- α-cristobalite SiO2(101) with 4.9 single silanols per nm², Zr atom (in C4H13N2Zr; bonded to H and 2 N, and to 2 O of the surface) of the adsorbed product of the step O-Zr(NMe2)3* → O-ZrH(NMe2)2* + MeN=CH2 (earlier: Zr(NMe2)4 binds at O-H and loses NMe2 as HNMe2), coverage 0.61 per nm²: r2SCAN+rVV10 (remark: the product may have lower forms) Zr-H bond distance 1.92 Å, Zr-N bond distance 2.03 Å, distance from Zr to the nearest surface O atom 1.99 Å, d_max(Zr–O_surf) 2.52 Å, height relative to the topmost heavy atom of the surface before adsorption 1.3 Å
- (100) silicon with a 2×1 dimer reconstruction and every dimer atom singly H-terminated, etch step H2O2(g) → OH (on the site's neighbour Si) + OH (on the site's own Si), with the surface's Si-Si parted (the first reaction of H2O2 near the Si-O back bond of (*O)2(*SiH)SiH; O inserted in two of its back bonds), 1.18 nm² supercell: rev-vdW-DF2//r2SCAN+rVV10 (remark: not checked against measurements) adsorption energy of the pre-reaction complex (negative if exothermic) -0.30 eV, ΔE (separated reactants → product) -5.69 eV
- the gas-phase dissociation BCl(OiPr)⁻ (in loosely held pieces) → BCl + OiPr⁻: ωB97M-V//ωB97X-D3(BJ) (remark: not checked against measurements) dissociation energy D_0 3.69 eV
- CH3_N defect in free-standing single-layer h-BN: dielectric-dependent range-separated hybrid r2SCAN (remark: one charge is never the lowest in HSE06 (negative U); the conduction band edge is a weakly bound state; such values missed their lab check) (2+/+) thermodynamic transition level below the conduction band edge 7.17 eV, (−/2−) thermodynamic transition level below the conduction band edge 1.16 eV
- wurtzite CoO(0001) with 5.7 bridging OH per nm² (a model of cobalt's native oxide) versus amorphous SiO2 with 4.1 OH per nm², initial uptake of tricarbonyl(trimethylenemethane)ruthenium with no inhibitor, at 10 Pa precursor: transition-state theory on optB88-vdW//r2SCAN+rVV10 (no better than guessing on published processes) (remark: r2SCAN+rVV10 missed its lab check on sticking probabilities; first steps on ideal surfaces, not a film's selectivity; one patch of a glass that a learned potential made; the limits are for a further step that takes 1 s or no time; the reference surface relaxed to a lower form; the slab has a lower form; this approach missed its lab check on selectivity; this method nearly closes the oxide's gap; uptake on oxidised Co is rough) lower bound of log10 of the oxidized-Co-to-SiO2 uptake-rate ratio at 150 °C -6.3, lower bound of log10 of the oxidized-Co-to-SiO2 uptake-rate ratio at 250 °C -4.4, lower bound of log10 of the oxidized-Co-to-SiO2 uptake-rate ratio at 350 °C -3.0, upper limit of the base-10 logarithm of the uptake rate on oxidised cobalt relative to SiO2 at 150 °C -2.9, upper limit of the base-10 logarithm of the uptake rate on oxidised cobalt relative to SiO2 at 250 °C -0.1, upper limit of the base-10 logarithm of the uptake rate on oxidised cobalt relative to SiO2 at 350 °C 2.2
- the gas-phase reaction CH3C(CH2)NC(CH3)NC(CH3)CH3 → CH3C(CH2)NCNC(CH3)CH3 + CH3: a collision-limit estimate on ωB97M-V//PBE0-D3(BJ) with Lindemann falloff (remark: not checked against measurements) log10 of the upper limit to the rate constant in s⁻¹ at 300 °C in 100 Pa of N2 -12.5
- the Σ19 (331)[1-10] symmetric tilt grain boundary in diamond-cubic C: GGA-PBEsol (remark: from thin grains and few k-points, so it can be tenths of an eV off) highest occupied eigenvalue relative to the bulk VBM -0.13 eV, energy of the lowest empty state relative to the bulk conduction-band edge -0.44 eV
- acetic acid adsorbed on hydroxylated bixbyite In2O3(111), with 3.4 bridging OH per nm², adsorbed without dissociation, 0.56/nm²: RPBE-D3//r2SCAN+rVV10 (remark: not checked against measurements; at best metastable, as a reacted form is lower in r2SCAN+rVV10) adsorption energy E_ads (negative = exothermic) -0.30 eV